rhombohedral RhF3(01-12) covered by orthorhombic SnWO4(010) by r²SCAN+rVV10 → interfacial work of separation 1.53 J/m², shortest interatomic distance across the interface 2.16 Å